K2Mg3SiP4 (space group C222) by DD-RSH-CAM → theoretical band gap 2.39 eV